DFT results

At the HSE06 on r2SCAN geometries level, a Zn atom (bonded to 4 O; 3.96 Å from the defect) at an O vacancy with one H 4.0 Å away (charge -1; as H on metal; the missing O was bonded to 1 Ga and 2 Zn; the metals nearest to the vacant site are Zn at 1.4 Å, Zn at 1.7 Å, Ga at 2.1 Å, Ga at 3.1 Å and Zn at 3.2 Å) in amorphous ternary oxide containing gallium and zinc in a mole ratio of 1 to 2 (remark: such values missed their lab check; a learned potential made the glass; metals trap two of the electrons, and in HSE06 such forms are almost never as stable as charge +1) shows a ⁶⁷Zn quadrupole coupling C_Q (eQV_zz/h) of 25.3 MHz.
At the HSE06 on r2SCAN geometries level, a Zn atom (bonded to 3 O; 3.96 Å from the defect) at an O vacancy (charge +2; the missing O was bonded to 2 Ga and 1 Zn; nearest metals Ga at 2.7 Å, Ga at 3.2 Å, Ga at 3.3 Å, Zn at 3.4 Å and Ga at 3.5 Å) in amorphous ternary oxide containing gallium and zinc in a mole ratio of 1 to 1 (remark: such values missed their lab check; a learned potential made the glass; includes a lasting rearrangement of the glass) shows a ⁶⁷Zn quadrupole coupling C_Q (eQV_zz/h) of 49.3 MHz.
At the LAK on r2SCAN geometries level, a Zn atom (bonded to 3 O; to 4 O without the defect; 1.49 Å from the defect) at an O vacancy (charge 0; the missing O was bonded to 1 Ga and 2 Zn; nearest metals Ga at 1.5 Å, Zn at 1.5 Å, Zn at 1.8 Å, Ga at 3.1 Å and Zn at 3.2 Å) in amorphous Ga-Zn oxide (Ga:Zn = 1:5) (remark: such values missed their lab check; a learned potential made the glass) shows a ⁶⁷Zn quadrupole coupling C_Q (eQV_zz/h) of 7.2 MHz.
At the r²SCAN level, a Zn atom (bonded to 4 O; to 5 O without the defect; 2.56 Å from the defect) at an O vacancy holding one H (charge +1; as H on metal; the missing O was bonded to 4 Zn; nearest metals Zn at 1.9 Å, Zn at 1.9 Å, Zn at 2.1 Å, Zn at 2.6 Å and Zn at 3.2 Å) in amorphous ternary oxide containing indium and zinc in a mole ratio of 1 to 5 (remark: such values missed their lab check; a learned potential made the glass) shows a ⁶⁷Zn quadrupole coupling C_Q (eQV_zz/h) of 39.4 MHz and an asymmetry parameter of the nuclear quadrupole interaction of 0.16.
According to r²SCAN, a Zn atom (bonded to 4 O; 3.86 Å from the defect) at an O vacancy (charge 0; the missing O was bonded to 2 In and 1 Zn; nearest metals Zn at 1.2 Å, In at 1.9 Å, In at 2.1 Å, Zn at 3.2 Å and Zn at 3.4 Å) in amorphous ternary oxide containing indium and zinc in a mole ratio of 1 to 3 (remark: such values missed their lab check; a learned potential made the glass) has a ⁶⁷Zn quadrupole coupling C_Q (eQV_zz/h) of -21.6 MHz and an asymmetry parameter of the nuclear quadrupole interaction of 0.47.
At the r²SCAN level, a Zn atom (neighbours O at 1.99, 2.00 and 2.00 Å; H at 1.74 Å; nearest metal Zn at 2.91 Å; 1.74 Å from the defect) at an O vacancy holding one H (charge +1; as H on metal; the missing O was bonded to 2 In and 2 Zn; nearest metals Zn at 1.9 Å, In at 2.1 Å, In at 2.2 Å, Zn at 2.7 Å and Zn at 3.4 Å) in amorphous In-Zn oxide (In:Zn = 1:2) (remark: such values missed their lab check; a learned potential made the glass; includes a lasting rearrangement of the glass) shows a ⁶⁷Zn quadrupole coupling C_Q (eQV_zz/h) of -15.1 MHz and an asymmetry parameter of the nuclear quadrupole interaction of 0.81.
At the r²SCAN level, a Zn atom (bonded to 4 O; 3.37 Å from the defect) at an O vacancy (charge 0; the missing O was bonded to 1 Ga and 2 Zn; nearest metals Zn at 1.3 Å, Ga at 1.6 Å, Ga at 2.8 Å, Zn at 2.9 Å and Zn at 3.4 Å) in a-In–Ga–Zn–O with cation ratio In:Ga:Zn = 1:3:6 (remark: such values missed their lab check; a learned potential made the glass) shows a ⁶⁷Zn quadrupole coupling C_Q (eQV_zz/h) of 18.0 MHz and an asymmetry parameter of the nuclear quadrupole interaction of 0.73.
According to LAK on r2SCAN geometries, a Zn atom (bonded to 4 O; 3.74 Å from the defect) at an O vacancy (charge 0; the missing O was bonded to 2 Ga and 2 Zn; nearest metals Zn at 1.6 Å, Zn at 1.6 Å, Ga at 1.9 Å, Ga at 2.5 Å and Ga at 3.5 Å) in amorphous ternary oxide containing gallium and zinc in a mole ratio of 2 to 1 (remark: such values missed their lab check; a learned potential made the glass) has a ⁶⁷Zn quadrupole coupling C_Q (eQV_zz/h) of 13.7 MHz.